Calculated properties

We ran DFT-HSE06 on a two-dimensional structure of Mg2MnI6 and found that its ionization energy is 6.9 eV. We ran DFT-PBEsol on Zr2Sn (100) [Pnma, #62] (film thickness 11.8 Å) and found that its near-Fermi-level density of states (DOS, window half-width ≈ 0.2 eV) is 1.120 states/eV per atom. When Al-site Si (Si(Al)) (site 1 of 2) in Ga2AlAs3 [R3, #146] (sublattice concentration 1/8) is calculated with N12 (remark: doubtful: it includes the strain energy of another functional's geometry), the substitution energy E_sub is 1.4 eV. When CsSrSbBr6 (11-20) [P312, #149] (film thickness 11.4 Å) is calculated with vdW-DF2 (remark: doubtful: the cells may differ in a second way, such as a distortion that only some of them made, so their differences needn't come from the stated change), the conduction band minimum below the vacuum level is 4.3 eV. When HfCuGe2 (100) [P4/nmm, #129] (film thickness 3.8 Å) is calculated with HISS+SOC, the near-Fermi-level density of states (DOS, window half-width ≈ 0.2 eV) is 0.294 states/eV per atom. We ran mBEEF on SrRhAs [P213, #198] and found that its near-Fermi-level density of states (DOS, window half-width ≈ 0.4 eV) is 0.309 states/eV per atom. When In3Ga5N4As4 [P3m1, #156] is calculated with DFT-PBEsol, the incompressibility is 87 GPa. We ran DFT-PBEsol on a neutral vacant Ta site (Va(Ta)) in TaRh2Ni [I4/mmm, #139] (32-atom host supercell) and found that its near-Fermi-level density of states (DOS, window half-width ≈ 0.4 eV) is 1.103 states/eV per atom. When Y2PtTe (11-20) [R3m, #160] (film thickness 8.3 Å) is calculated with DFT-PBEsol, the vacuum work function is 3.5 eV. We ran DFT-PBEsol on a neutral native La interstitial (La(i)) in La9In3N2 [P-3m1, #164] (relative to the pure elements, supercell of 28 atoms) and found that its E_form is 2.5 eV. We ran DFT-HSE06 on Zn-site Li (Li(Zn)) in Y2Co2Zn [P4/mbm, #127] (sublattice concentration 1/6) (remark: doubtful: it relaxed to a cell whose proportions differ from the given one's by over 8%) and found that its substitution energy E_sub is -9.7 eV. When TaTi4Tl3 [Cmmm] is calculated with PET-OMat-S (machine-learned potential) (remark: doubtful: the cell and its end members may not have kept one structure), the ΔE_mix vs. Cmmm Ti5Tl3 and Cmmm Ta5Tl3 is -74.63 meV atom⁻¹. When As substituting for Se (site 2 of 7) in GeGa4Se7 [Pc] (1 in 28) is calculated with DFT-r2SCAN, the calculated maximum bandgap in the neighbourhood of the Fermi energy is 1.373 eV and the calculated energy gap between occupied and unoccupied states is 0.527 eV. When Mg6Pt2Ag (10-10) [P-3m1, #164] (film thickness 8.0 Å) is calculated with PET-MAD-S 1.6 (machine-learned potential), the surface energy is 1.1 J/m². We ran DFT-PBEsol on RuFeIr4 [Pmmm] and found that its near-Fermi-level density of states (DOS, window half-width ≈ 0.2 eV) is 0.999 states/eV per atom, its spin polarisation near the Fermi level is -1.74 %, its GH is 204.7 GPa, its polycrystalline Young's modulus (Hill) is 509.7 GPa, its largest atomic spin magnetic moment is 2.151 μ_B and its polycrystalline Poisson's ratio ν (Hill average) is 0.245. We ran DFT-PBEsol on the (100) surface of YRhNiB2C [I-4m2] (7.2 Å film) and found that its vacuum work function is 4.3 eV. We ran PET-MAD-S 1.6 (machine-learned potential) on InAlGa3P3As2 [Cm, #8] and found that its isotropic aggregate VP is 5.326 km/s, its transverse sound velocity vt of the polycrystalline aggregate is 3.054 km/s and its elastic-constant Debye temperature TD is 358.8 K. We ran DFT-r2SCAN on a neutral vacant Pd site (Va(Pd)) (13-fold site) in Zr3Pd2Zn [P4mm, #99] (24-atom host supercell) and found that its near-Fermi-level density of states (DOS, window half-width ≈ 0.4 eV) is 0.765 states/eV per atom. We ran DFT (LDA) on the (010) surface of Y2Ni3B6 [Cmmm] (8.6 Å film) and found that its calculated VBM–CBM gap is 0.0 eV. When a sheet of Na2H6PtO6 [P-3] (1 layer) is calculated with MACE-MPA-0 (machine-learned potential) (remark: doubtful: it includes the strain energy of another functional's geometry), the E_form is -1.2 eV per atom. We ran DFT-PBEsol on Ba substituting for Cs in CsRb3Cu2P2 [Pm] (1 in 4) (remark: doubtful) and found that its substitution energy E_sub is 0.0 eV. We ran DFT-PBEsol on PdNi2Sn4 [R-3m, #166] (remark: without LO-TO splitting) and found that its highest optical phonon frequency at Γ is 218 cm-1. When the (100) surface of Pt4Ag [I4/m] (9.4 Å film) is calculated with DFT-HSE06, the vacuum work function is 5.2 eV. We ran DFT-PBEsol on a slab cut parallel to the (110) plane of MoIr (approximately 10 Å thick, {100} in cubic notation, with cobalt replacing the outermost iridium) and found that its vacuum work function is 4.3 eV.